{"formula": "TlAg2UCl8", "sg": "P-1", "xc": "r²SCAN+U", "electron effective mass m_e* at 18° from the (001) normal [m_e]": 10, "CB effective mass m_e* at 4° from the a* direction [m_e]": 20}